Calculated properties

Crystal & Space group & System & Functional & Remark & Work function Φ [eV] \\
\hline
YRh$_{2}$Zn$_{2}$(100) & #127 & 18.0 Å slab & r2SCAN-L & - & 4.32 \\
Mg$_{2}$Sc$_{2}$Ir$_{4}$B(101) & #139 & 14.0 Å slab & HSE06 & - & 4.09 \\
Mn$_{6}$Co$_{5}$Ge(010) & #65 & 12.1 Å slab & PBEsol & - & 4.84 \\
NiAgIn$_{2}$(010) & #44 & 6.5 Å slab & PBEsol & doubtful: the cell's symmetry or starting geometry may have kept it from a lower structure & 4.27 \\
In$_{3}$Ga$_{2}$Te$_{5}$(100) & #139 & 8.6 Å slab & r2SCAN & - & 4.63 \\
TiAl12 & Im-3 & (001) surface, 7.6 Å film & HSE06 & - & 4.22 \\
TaNb$_{2}$W$_{8}$(001) & #12 & 6.9 Å slab & r2SCAN+SOC & - & 3.82 \\
BaRu$_{2}$As$_{2}$ & - & (101) slab, roughly 8 angstroms thick, using the ordered phase's crystallographic axes & PBEsol & - & 4.23 \\
Zr2Co2Cu & P4/mbm & (101) surface, 12.2 Å film & PBEsol & - & 3.61 \\
Mg8Au3Sn2 & Cmmm & (010) surface, 20.5 Å film & HSE06 & - & 4.47 \\
TaPt$_{2}$(110) & #139 & 11.9 Å slab & AM05 & - & 4.64 \\
Ti$_{2}$NbRu$_{6}$Al$_{3}$(10$\bar{1}$0) & #164 & 11.1 Å slab & HSE06 & - & 4.16 \\